Computed values

GaAl4P5 (space group R3m), (11-20) surface, 7.8 Å film by PET-OMAD-S (machine-learned potential) → surface energy per unit area 1.0 J/m2
Fe2CoNi (space group P4/mmm) by DFT (LDA) → net spin moment 1.2 μB per atom